Simulation summary

Formula  Symmetry  Case  Theory  Remark  Isotropic part of the ¹³⁹La hyperfine tensor [MHz]  Anisotropic HF constant b of ¹³⁹La (defined by A∥ = a + 2b) [MHz]
hexagonal La2O3  P-3m1  N on O's site next to a vacancy of La, charge +1, spin 1/2, on the O site with 4 La at a mean 2.39 Å, about C1 symmetry, nucleus: La with 7 O at 2.35 to 2.68 Å and 1 N at 3.24 Å, 3.24 Å from the atom with the most spin  DD-PBE0 on HSE06 geometries  the isotropic part lacks core polarization  -1.57  1.15